1. CsLaHgBr6 in P312, at 1 GPa: HSE06 hybrid DFT calculated smallest direct gap 3.203 eV
2. CaMgAu<sub>2</sub> in P4/mmm, #123: OFR2 calculated band gap E<sub>g</sub> 0.00 eV